compound & space group & method & band gap at 300 K in r2SCAN+rVV10 [eV] \\
\hline
Ba2ZnSbP & P21/m & r2SCAN meta-GGA & 0.58 \\
Mg3CdSe4 & P-43m & r2SCAN meta-GGA & 2.30 \\
Al2Se4Sr & Cccm & r2SCAN meta-GGA & 3.35 \\
ordered Ga0.5Al0.5Sb & I-42d & r2SCAN meta-GGA & 0.98 \\
ordered In0.5Al0.5Sb & I-42d & r2SCAN meta-GGA & 0.96 \\